[r2SCAN+U] manganese tantalum niobium oxide (MnTaNbO₆) in P4₂nm, no. 102: distance to the next valence band of its spin = 0.08 eV
[r2SCAN+U] sodium lead iron oxide (NaPbFeO₄) in Pmc2₁, no. 26: distance to the next valence band of its spin = 0.00 eV
[r2SCAN+rVV10] La₂NTe in Cccm, no. 66: distance to the next valence band of its spin = 0.77 eV
[r2SCAN+U+rVV10] Sr₂FeO₃Br in P4/nmm, no. 129: distance to the next valence band of its spin = 0.00 eV
[r2SCAN] potassium chromium hafnium sulfide (KCrHfS₄) in Pm, no. 6: distance to the next valence band of its spin = 0.12 eV
[r2SCAN+U] SrBiCoRuO₆ in Pc, no. 7: distance to the next valence band of its spin = 0.11 eV
[r2SCAN+rVV10] cesium potassium copper bromide (CsKCuBr₄) in P2₁/m, no. 11: distance to the next valence band of its spin = 0.01 eV
[r2SCAN] cesium americium fluoride (Cs₃AmF₇) in Cm, no. 8: distance to the next valence band of its spin = 0.10 eV, distance to the valence top of the other spin = 0.99 eV